Calculated properties

We ran RPBE on r2SCAN geometries on the Ga primary knock-on atom (PKA) in ordered In0.5Ga0.5As (CuAu-type ordered zincblende, As_4 first-neighbour shell, 144 atoms, T = 0 K, direction [0.32 -1 -0.62] at 23° to the closest bond, passing 1.0 Å from the As atom 2.3 Å ahead, one MD run with a 24.8 eV recoil) (remark: not checked against measurements) and found that its maximum potential energy along the trajectory relative to the perfect crystal is 18.46 eV.

When the N primary knock-on atom (PKA) in Si2N2O (sinoite-type, c < b < a setting, 3-coordinated by Si, 200-atom cell, T = 0 K, PKA direction ~3° from [010], 26° from the closest bond direction, passing 0.6 Å from the N atom 2.8 Å ahead, one run, E_PKA = 27.1 eV) is calculated with HSE06 on r2SCAN geometries (remark: not checked against measurements), the maximum potential energy along the trajectory relative to the perfect crystal is 20.97 eV.

When the Te primary knock-on atom (PKA) in Sb2Te3 (tetradymite structure, recoil atom with 6 Sb bonds, 140-atom supercell at 0 K, r2SCAN+rVV10 equilibrium lattice, kicked along [0.09 0.91 -1 -0.23], 41° off the nearest bond, line of flight 0.9 Å from the Te atom 4.3 Å ahead, one trajectory, recoil energy 17.2 eV) is calculated with r2SCAN (remark: not checked against measurements), the maximum potential energy along the trajectory relative to the perfect crystal is 12.69 eV.

When a recoiling Al atom in AlSb (F-43m) (bonded to 4 Sb, 144-atom cell at 0 K, kicked along [1 1 0.17], 28° from pointing at a bonded neighbour, on a line that passes 0.5 Å from the Al atom 4.3 Å ahead, one trajectory after a recoil of 15.7 eV) is calculated with r2SCAN molecular dynamics, the potential energy increase ΔU with respect to the ideal lattice after 404.86 fs is 9.40 eV, the potential energy increase ΔU with respect to the ideal lattice after 609.39 fs is 9.69 eV, the potential energy increase ΔU with respect to the ideal lattice after 914.48 fs is 7.45 eV and the potential energy increase ΔU with respect to the ideal lattice after 1365.79 fs is 6.93 eV.